## amorphous In-Zn-O with In:Zn = 5:1, In atom (bonded to 5 O; to 6 O without the defect; 2.49 Å from the defect) at interstitial H (charge -1; as a hydroxyl; nearest metals Zn at 2.2 Å, In at 2.4 Å, In at 2.5 Å, In at 2.7 Å and In at 3.1 Å)
HSE06 on r²SCAN geometries results
remark: such values missed their lab check, which had only other elements; a learned potential made the glass; the structure isn't a minimum in HSE06; it may ionize in a larger cell; metals trap two of the electrons, and in HSE06 such forms are almost never as stable as charge +1; includes a lasting rearrangement of the glass
¹¹⁵In nuclear quadrupole coupling constant (C_Q): 149 MHz

## amorphous In-Zn-O with In:Zn = 2:1, In atom (neighbours O at 2.11, 2.11, 2.18, 2.19 and 2.32 Å; H at 1.97 Å; nearest metal In at 3.22 Å; 1.97 Å from the defect) at an O vacancy holding one H (charge -1; as H on metal; the missing O was bonded to 3 In; nearest metals In at 1.7 Å, In at 2.3 Å, In at 2.5 Å, In at 3.0 Å and In at 3.0 Å)
HSE06 on r²SCAN geometries results
remark: such values missed their lab check, which had only other elements; a learned potential made the glass; the structure isn't a minimum in HSE06; it may ionize in a larger cell; metals trap two of the electrons, and in HSE06 such forms are almost never as stable as charge +1
¹¹⁵In nuclear quadrupole coupling constant (C_Q): 281 MHz
asymmetry ηQ of the quadrupole coupling tensor: 0.14